Relaxed structures from a DFT study of a Ga vacancy near the interface of pseudomorphic Al0.25Ga0.75N on GaN(0001)

They can include metastable forms and reference structures, such as a clean host or a free molecule. Learned potentials proposed many of the starting structures, and made any amorphous part.

A periodic cell (Al40Ga279N320, charge +3), relaxed in HSE06:
639
Lattice="12.7344 11.0283 0 -12.7344 11.0283 0 0 0 25.7721" pbc="T T T"
N -0.003 1.841 0.724
N -4.782 4.597 0.712
N -1.591 4.595 0.718
N 1.587 4.594 0.719
N 4.775 4.594 0.715
N -6.372 7.356 0.671
N -3.187 7.357 0.713
N -0.002 7.354 0.668
N 3.182 7.355 0.714
N 6.364 7.352 0.67
N -11.143 10.111 0.721
N -7.964 10.11 0.715
N -4.778 10.111 0.715
N -1.596 10.111 0.713
N 1.591 10.11 0.712
N 4.771 10.109 0.713
N 7.958 10.108 0.713
N 11.138 10.11 0.72
N -9.554 12.866 0.676
N -6.371 12.87 0.715
N -3.187 12.868 0.67
N -0.003 12.871 0.713
N 3.18 12.869 0.668
N 6.363 12.87 0.712
N 9.549 12.866 0.674
N -4.781 15.622 0.716
N -1.593 15.625 0.715
N 1.586 15.626 0.715
N 4.773 15.626 0.714
N -3.186 18.383 0.715
N -0.002 18.382 0.671
N 3.18 18.386 0.716
Ga -3.19 3.674 1.326
Ga -0.003 3.679 1.349
Ga 3.184 3.673 1.331
Ga -4.785 6.44 1.33
Ga -1.591 6.442 1.327
Ga 1.585 6.44 1.331
Ga 4.778 6.436 1.334
Ga -9.55 9.191 1.347
Ga -6.37 9.188 1.336
Ga -3.187 9.195 1.344
Ga -0.003 9.189 1.33
Ga 3.18 9.193 1.344
Ga 6.362 9.185 1.331
Ga 9.545 9.189 1.345
Ga -7.963 11.95 1.334
Ga 7.956 11.949 1.328
Ga -11.14 11.951 1.338
Ga -4.773 11.953 1.335
Ga -1.599 11.953 1.332
Ga 1.593 11.953 1.331
Ga 4.765 11.952 1.33
Ga 11.133 11.95 1.336
Ga -6.37 14.705 1.349
Ga -3.186 14.7 1.334
Ga -0.003 14.707 1.347
Ga 3.179 14.701 1.332
Ga 6.361 14.707 1.343
Ga -4.783 17.464 1.333
Ga -1.589 17.465 1.335
Ga 1.585 17.466 1.337
Ga 4.776 17.467 1.334
Ga -0.003 20.211 1.332
N -3.194 3.679 3.291
N -0.005 3.68 3.32
N 3.181 3.677 3.296
N -4.784 6.441 3.292
N -1.596 6.443 3.291
N 1.586 6.439 3.296
N 4.772 6.433 3.298
N -9.552 9.194 3.307
N -6.375 9.195 3.3
N -3.189 9.197 3.301
N -0.005 9.193 3.292
N 3.179 9.193 3.301
N 6.361 9.188 3.294
N 9.544 9.19 3.305
N -7.964 11.949 3.299
N 7.949 11.949 3.292
N 11.134 11.95 3.312
N -11.147 11.952 3.314
N -4.78 11.954 3.298
N -1.599 11.954 3.294
N 1.587 11.952 3.292
N 4.765 11.951 3.292
N -6.374 14.705 3.31
N -3.188 14.706 3.297
N -0.005 14.71 3.303
N 3.177 14.707 3.294
N 6.358 14.709 3.3
N -4.783 17.463 3.297
N -1.592 17.467 3.299
N 1.586 17.469 3.302
N 4.77 17.469 3.297
N -0.004 20.217 3.297
Ga -0.008 1.841 3.921
Ga -4.789 4.604 3.918
Ga -1.609 4.609 3.907
Ga 1.599 4.605 3.916
Ga 4.772 4.598 3.931
Ga -6.375 7.358 3.928
Ga -3.193 7.361 3.919
Ga -0.005 7.361 3.923
Ga 3.182 7.357 3.923
Ga 6.362 7.353 3.929
Ga -11.146 10.101 3.916
Ga -7.963 10.114 3.937
Ga -4.781 10.116 3.926
Ga -1.595 10.117 3.923
Ga 1.586 10.116 3.922
Ga 4.77 10.113 3.922
Ga 7.948 10.11 3.921
Ga 11.138 10.099 3.918
Ga -9.544 12.872 3.919
Ga -6.371 12.867 3.933
Ga -3.188 12.871 3.93
Ga -0.005 12.87 3.925
Ga 3.175 12.871 3.926
Ga 6.354 12.87 3.92
Ga 9.53 12.873 3.911
Ga -4.778 15.624 3.927
Ga -1.597 15.626 3.928
Ga 1.587 15.628 3.927
Ga 4.765 15.629 3.924
Ga -3.189 18.376 3.926
Ga -0.004 18.381 3.936
Ga 3.179 18.384 3.933
N -0.014 1.846 5.939
N -4.789 4.604 5.882
N -1.615 4.613 5.878
N 1.601 4.604 5.893
N 4.762 4.59 5.902
N 6.359 7.35 5.892
N -6.377 7.36 5.889
N -3.195 7.363 5.883
N -0.005 7.358 5.887
N 3.183 7.356 5.888
N -11.146 10.104 5.888
N -7.971 10.118 5.91
N -4.784 10.118 5.888
N -1.597 10.116 5.885
N 1.587 10.115 5.884
N 4.771 10.114 5.885
N 7.95 10.11 5.888
N 11.139 10.097 5.894
N -9.547 12.871 5.889
N -6.381 12.866 5.902
N -3.191 12.872 5.892
N -0.007 12.873 5.886
N 3.173 12.874 5.886
N 6.352 12.874 5.884
N 9.523 12.876 5.881
N -4.784 15.623 5.891
N -1.597 15.632 5.891
N 1.585 15.634 5.89
N 4.764 15.634 5.887
N -3.19 18.378 5.891
N -0.004 18.395 5.905
N 3.176 18.394 5.902
Ga -0.013 3.735 6.447
Ga -11.115 11.931 6.45
Ga 11.085 11.928 6.449
Ga -3.207 3.689 6.501
Ga 3.183 3.669 6.533
Ga -4.786 6.444 6.511
Ga 4.769 6.431 6.52
Ga -1.606 6.458 6.506
Ga 1.591 6.453 6.51
Ga -9.556 9.195 6.541
Ga -6.369 9.196 6.519
Ga -3.19 9.203 6.513
Ga -0.005 9.202 6.513
Ga 3.178 9.199 6.513
Ga 6.354 9.188 6.515
Ga 9.533 9.18 6.512
Ga 7.928 11.946 6.508
Ga -7.963 11.951 6.542
Ga -4.78 11.953 6.523
Ga -1.597 11.955 6.517
Ga 1.582 11.954 6.516
Ga 4.76 11.952 6.512
Ga -6.371 14.705 6.524
Ga -3.187 14.71 6.521
Ga -0.005 14.71 6.519
Ga 3.173 14.711 6.517
Ga 6.351 14.713 6.511
Ga -4.783 17.458 6.517
Ga -1.594 17.465 6.523
Ga 1.588 17.465 6.525
Ga 4.767 17.469 6.521
Ga 0.006 20.224 6.534
N 3.161 3.634 8.525
N -3.2 3.683 8.47
N -0.02 3.713 8.473
N -4.783 6.44 8.473
N -1.601 6.445 8.473
N 1.586 6.434 8.477
N 4.763 6.414 8.486
N -9.58 9.228 8.529
N -6.371 9.198 8.479
N -3.188 9.201 8.476
N -0.004 9.195 8.475
N 3.178 9.191 8.477
N 6.358 9.184 8.478
N 9.545 9.194 8.482
N 4.762 11.95 8.473
N 7.939 11.948 8.475
N 11.101 11.946 8.472
N -11.163 11.96 8.458
N -8.003 11.957 8.527
N -4.792 11.956 8.485
N -1.6 11.955 8.477
N 1.583 11.952 8.476
N -6.379 14.701 8.489
N -3.186 14.715 8.482
N -0.004 14.715 8.482
N 3.174 14.714 8.478
N 6.353 14.714 8.477
N -4.781 17.46 8.479
N -1.583 17.483 8.488
N 1.588 17.479 8.488
N 4.761 17.481 8.484
N 0.024 20.262 8.527
Ga -0.032 1.857 8.635
Ga -4.799 4.609 9.104
Ga -1.632 4.622 9.081
Ga 1.597 4.611 9.089
Ga 4.765 4.578 9.122
Ga 6.358 7.343 9.108
Ga -6.374 7.359 9.109
Ga -3.199 7.369 9.1
Ga -0.006 7.365 9.099
Ga 3.185 7.358 9.102
Ga -7.948 10.107 9.127
Ga -4.777 10.119 9.112
Ga -1.594 10.12 9.108
Ga 1.587 10.118 9.108
Ga 4.768 10.114 9.106
Ga 7.941 10.106 9.103
Ga 11.131 10.1 9.091
Ga -6.381 12.867 9.122
Ga -3.19 12.875 9.11
Ga -0.007 12.874 9.111
Ga 3.17 12.874 9.106
Ga 6.341 12.875 9.099
Ga 9.507 12.884 9.08
Ga -4.78 15.622 9.113
Ga -1.593 15.635 9.113
Ga 1.586 15.634 9.114
Ga 4.758 15.638 9.11
Ga -3.19 18.372 9.104
Ga 0.008 18.4 9.122
Ga 3.173 18.396 9.123
Ga -11.14 10.179 9.168
Ga -9.606 12.829 9.166
N -1.624 4.598 11.05
N 9.53 12.884 11.045
N 4.711 4.517 11.083
N -4.78 4.597 11.065
N 1.594 4.581 11.053
N -6.365 7.348 11.064
N 0 7.345 11.062
N 3.193 7.346 11.062
N 6.352 7.326 11.065
N -3.198 7.36 11.062
N -7.911 10.086 11.078
N -4.768 10.118 11.07
N -1.585 10.115 11.067
N 1.592 10.111 11.067
N 4.779 10.113 11.066
N 7.954 10.108 11.069
N 11.155 10.119 11.057
N -6.416 12.85 11.081
N -3.194 12.877 11.066
N -0.005 12.875 11.069
N 3.174 12.877 11.062
N 6.345 12.877 11.061
N -4.791 15.614 11.072
N 4.76 15.645 11.069
N -1.588 15.655 11.073
N 1.589 15.654 11.073
N -3.184 18.368 11.065
N 3.169 18.434 11.082
N 0.034 18.48 11.081
N -11.038 10.434 11.246
N -9.773 12.613 11.239
Ga 3.122 3.599 11.747
Ga -3.218 3.688 11.726
Ga -4.785 6.435 11.712
Ga 4.764 6.397 11.711
Ga -1.618 6.495 11.711
Ga 1.613 6.485 11.711
Ga 9.514 9.142 11.701
Ga -9.488 9.228 11.742
Ga -6.328 9.172 11.721
Ga -3.178 9.207 11.7
Ga 0.003 9.202 11.709
Ga 3.187 9.198 11.697
Ga 6.349 9.169 11.708
Ga 7.883 11.94 11.711
Ga -4.778 11.952 11.713
Ga -1.597 11.958 11.709
Ga 1.586 11.955 11.708
Ga 4.751 11.951 11.708
Ga -6.379 14.687 11.708
Ga -3.18 14.714 11.71
Ga 0 14.715 11.7
Ga 3.173 14.713 11.71
Ga 6.346 14.719 11.698
Ga -4.785 17.445 11.711
Ga -1.568 17.492 11.713
Ga 1.595 17.486 11.721
Ga 4.772 17.479 11.714
Ga -0.016 4.034 11.795
Ga 10.813 11.778 11.815
N -10.998 11.871 11.772
Ga -7.954 11.877 11.753
Ga 0.034 20.311 11.751
N -11.012 11.905 13.329
N 0.009 3.666 13.621
N -3.169 9.183 13.644
N 3.187 9.183 13.641
N 9.561 9.194 13.638
N -6.361 14.697 13.649
N 0.004 14.707 13.644
N 6.37 14.7 13.641
N -3.182 3.636 13.667
N 3.184 3.622 13.671
N -4.795 6.443 13.668
N -1.554 6.435 13.66
N 1.566 6.435 13.66
N 4.806 6.436 13.664
N -6.34 9.143 13.675
N 0.007 9.147 13.664
N 6.371 9.149 13.664
N -9.505 9.169 13.665
N -7.942 11.938 13.684
N -4.73 11.961 13.668
N -1.614 11.963 13.667
N 1.625 11.961 13.666
N 4.748 11.961 13.665
N 7.998 11.963 13.659
N 11.118 11.959 13.652
N -3.176 14.673 13.667
N 3.186 14.669 13.668
N -4.8 17.478 13.666
N -1.551 17.49 13.666
N 1.571 17.483 13.674
N 4.817 17.473 13.669
N 0.017 20.197 13.676
Ga 0.053 1.806 14.169
Ga -11.093 10.072 14.242
Al -9.492 12.844 14.213
Ga -4.789 4.596 14.298
Ga -1.616 4.596 14.315
Ga 1.624 4.599 14.314
Ga 4.795 4.588 14.294
Al -6.356 7.343 14.283
Al 6.37 7.345 14.274
Ga -3.182 7.355 14.297
Al 0.005 7.352 14.278
Ga 3.195 7.355 14.294
Ga -7.917 10.086 14.318
Ga -4.753 10.106 14.297
Ga -1.583 10.109 14.291
Ga 1.598 10.108 14.29
Ga 4.775 10.106 14.29
Ga 7.956 10.101 14.293
Ga 11.148 10.071 14.321
Ga -6.333 12.865 14.303
Al -3.17 12.868 14.276
Ga 0.005 12.869 14.29
Al 3.183 12.865 14.275
Ga 6.359 12.868 14.294
Al 9.531 12.881 14.3
Ga -4.767 15.62 14.293
Ga -1.583 15.624 14.29
Ga 1.593 15.619 14.293
Ga 4.777 15.617 14.293
Ga -3.18 18.372 14.295
Al 0.012 18.372 14.28
Ga 3.201 18.358 14.305
N 0.035 1.851 16.131
N -9.559 12.843 16.103
N -4.798 4.571 16.244
N -1.553 4.564 16.239
N 1.568 4.569 16.236
N 4.807 4.566 16.238
N -6.358 7.345 16.172
N 0.006 7.343 16.164
N 6.368 7.346 16.164
N -3.174 7.379 16.244
N 3.187 7.38 16.24
N -11.098 10.103 16.189
N -4.734 10.088 16.246
N -1.614 10.088 16.242
N 1.627 10.087 16.24
N 4.75 10.087 16.24
N 7.995 10.088 16.238
N 11.119 10.089 16.243
N -6.36 12.897 16.247
N -3.178 12.865 16.167
N 0.005 12.9 16.241
N 3.189 12.863 16.166
N 6.375 12.896 16.241
N 9.562 12.861 16.168
N -4.801 15.604 16.242
N -1.556 15.609 16.241
N 1.566 15.605 16.243
N 4.812 15.602 16.243
N -3.179 18.416 16.24
N 0.008 18.384 16.166
N 3.191 18.41 16.248
N -7.972 10.082 16.253
Ga 3.192 3.647 16.837
Al 0.012 3.656 16.822
Al -9.538 9.185 16.84
Al 3.187 9.187 16.847
Ga -11.122 11.943 16.838
Ga -7.959 11.944 16.841
Ga 11.155 11.951 16.831
Al 0.004 14.702 16.848
Ga 0.017 20.208 16.844
Ga -3.184 3.664 16.863
Ga -4.776 6.433 16.859
Ga -1.575 6.435 16.858
Ga 1.589 6.437 16.857
Ga 4.786 6.43 16.854
Ga -6.349 9.173 16.863
Al -3.172 9.187 16.851
Ga 0.006 9.18 16.853
Ga 6.368 9.175 16.852
Al 9.55 9.184 16.854
Ga -4.756 11.948 16.858
Ga -1.592 11.95 16.852
Ga 1.603 11.949 16.851
Ga 4.77 11.947 16.853
Ga 7.967 11.943 16.858
Al -6.359 14.7 16.85
Ga -3.177 14.694 16.853
Ga 3.187 14.692 16.854
Al 6.369 14.7 16.852
Ga -4.78 17.462 16.854
Ga -1.579 17.464 16.854
Ga 1.591 17.46 16.857
Ga 4.791 17.459 16.859
N 0.005 3.658 18.709
N -9.551 9.191 18.726
N -3.178 9.184 18.738
N 3.187 9.184 18.735
N 9.556 9.19 18.736
N -6.364 14.702 18.736
N 0.003 14.703 18.736
N 6.372 14.701 18.738
N -3.178 3.634 18.805
N 3.187 3.626 18.787
N -4.802 6.447 18.808
N -1.553 6.443 18.804
N 1.563 6.442 18.803
N 4.81 6.446 18.803
N -6.361 9.149 18.81
N 0.005 9.146 18.803
N 6.372 9.149 18.803
N -11.107 11.963 18.782
N -7.992 11.965 18.792
N -4.739 11.963 18.807
N -1.62 11.963 18.805
N 1.628 11.962 18.804
N 4.748 11.962 18.804
N 7.998 11.962 18.804
N 11.125 11.968 18.78
N -3.18 14.666 18.805
N 3.187 14.665 18.805
N -4.804 17.479 18.804
N -1.555 17.481 18.804
N 1.563 17.479 18.805
N 4.812 17.478 18.808
N 0.01 20.183 18.792
Ga 0.007 1.84 19.414
Ga -4.78 4.588 19.419
Ga -1.576 4.582 19.41
Ga 1.588 4.58 19.404
Ga 4.785 4.585 19.41
Al -6.363 7.348 19.417
Al 0.005 7.348 19.413
Al 6.37 7.348 19.412
Ga -3.178 7.356 19.417
Ga 3.188 7.356 19.414
Ga -11.129 10.103 19.414
Ga -7.962 10.103 19.409
Ga -4.761 10.102 19.418
Ga -1.593 10.103 19.415
Ga 1.602 10.103 19.413
Ga 4.771 10.102 19.414
Ga 7.968 10.101 19.416
Ga 11.143 10.105 19.407
Al -9.547 12.861 19.409
Ga -6.364 12.871 19.411
Al -3.179 12.865 19.413
Ga 0.004 12.872 19.413
Al 3.186 12.863 19.412
Ga 6.37 12.871 19.416
Al 9.558 12.861 19.408
Ga -4.778 15.617 19.415
Ga -1.581 15.618 19.414
Ga 1.588 15.616 19.415
Ga 4.784 15.616 19.416
Ga -3.18 18.386 19.416
Al 0.005 18.379 19.41
Ga 3.187 18.387 19.413
N 0.002 7.348 21.299
N 6.368 7.349 21.299
N -6.365 7.35 21.302
N -9.551 12.863 21.294
N -3.182 12.866 21.3
N 3.186 12.865 21.299
N 9.557 12.862 21.294
N 0.002 18.383 21.297
N 0.004 1.872 21.364
N -4.804 4.573 21.371
N -1.554 4.571 21.363
N 1.56 4.57 21.359
N 4.806 4.572 21.365
N -3.18 7.386 21.37
N 3.185 7.386 21.367
N -11.108 10.092 21.365
N -7.99 10.09 21.364
N -4.741 10.089 21.371
N -1.621 10.089 21.369
N 1.626 10.088 21.367
N 4.745 10.088 21.368
N 7.993 10.089 21.369
N 11.114 10.091 21.361
N -6.368 12.901 21.366
N 0.002 12.903 21.368
N 6.37 12.901 21.369
N -4.807 15.603 21.369
N -1.558 15.605 21.369
N 1.561 15.605 21.369
N 4.81 15.603 21.37
N -3.182 18.417 21.369
N 3.185 18.419 21.367
Ga -3.18 3.664 21.973
Al 0.003 3.673 21.975
Ga 3.184 3.664 21.973
Ga -4.781 6.436 21.976
Ga -1.581 6.434 21.974
Ga 1.586 6.433 21.972
Ga 4.784 6.434 21.973
Al -9.549 9.19 21.975
Ga -6.365 9.181 21.974
Al -3.181 9.189 21.976
Ga 0.002 9.18 21.974
Al 3.184 9.188 21.974
Ga 6.368 9.179 21.974
Al 9.553 9.189 21.974
Ga -11.132 11.95 21.978
Ga -7.965 11.95 21.974
Ga 4.769 11.95 21.974
Ga 7.969 11.95 21.974
Ga 11.138 11.949 21.976
Ga -4.766 11.951 21.974
Ga -1.597 11.951 21.974
Ga 1.601 11.95 21.973
Al -6.366 14.702 21.973
Ga -3.182 14.695 21.975
Al 0.001 14.704 21.975
Ga 3.184 14.694 21.974
Al 6.368 14.702 21.976
Ga -4.782 17.464 21.975
Ga -1.582 17.465 21.974
Ga 1.586 17.466 21.973
Ga 4.784 17.465 21.975
Ga 0.002 20.209 21.975
N -3.183 3.635 23.93
N 3.182 3.635 23.931
N 0 3.674 23.869
N 1.557 6.45 23.928
N -4.811 6.453 23.931
N -1.558 6.451 23.93
N 4.809 6.451 23.929
N 0 9.15 23.929
N 6.367 9.15 23.93
N -9.552 9.192 23.868
N -6.369 9.152 23.93
N -3.184 9.191 23.868
N 3.183 9.189 23.867
N 9.552 9.191 23.868
N -11.11 11.967 23.934
N -7.995 11.967 23.93
N -4.743 11.968 23.93
N -1.627 11.967 23.93
N 1.625 11.967 23.929
N 4.74 11.967 23.929
N 7.994 11.967 23.93
N 11.11 11.967 23.932
N -6.368 14.704 23.866
N -3.184 14.666 23.931
N -0.001 14.705 23.868
N 3.182 14.666 23.93
N 6.366 14.704 23.868
N -4.81 17.481 23.931
N -1.557 17.482 23.93
N 1.557 17.483 23.93
N 4.808 17.482 23.931
N 0 20.181 23.932
Ga -0.001 1.843 24.535
Ga -4.782 4.593 24.529
Ga -1.587 4.592 24.531
Ga 1.587 4.592 24.532
Ga 4.78 4.592 24.53
Al -6.369 7.354 24.541
Ga -3.185 7.358 24.529
Al 0 7.352 24.538
Ga 3.184 7.356 24.529
Al 6.367 7.351 24.54
Ga -11.138 10.107 24.534
Ga -7.964 10.107 24.531
Ga -4.772 10.108 24.531
Ga -1.596 10.108 24.53
Ga 1.596 10.107 24.529
Ga 4.77 10.106 24.529
Ga 7.962 10.106 24.529
Ga 11.137 10.106 24.533
Al -9.551 12.866 24.543
Ga -6.368 12.872 24.531
Al -3.184 12.867 24.541
Ga -0.001 12.872 24.53
Al 3.182 12.867 24.539
Ga 6.365 12.871 24.529
Al 9.55 12.866 24.541
Ga -4.781 15.62 24.532
Ga -1.588 15.621 24.532
Ga 1.586 15.622 24.531
Ga 4.778 15.622 24.53
Ga -3.184 18.385 24.531
Al 0 18.38 24.541
Ga 3.182 18.386 24.531
